formula & functional & E$_{rel}$ (start = 0) [eV] \\
\hline
HfO2: monoclinic HfO2 with 3 H added, in charge state +1, structure 498463 & PBEsol & -0.48 \\
Si: silicon with 1 Al, 1 Si and 1 H added, in charge state +2, structure 264d0d & r2SCAN & -0.90 \\